Calculated properties

Calculations on AlSbNP [#156] with r2SCAN+rVV10 yield a density of states within about 0.2 eV of the Fermi level of 0.137 states/eV per atom.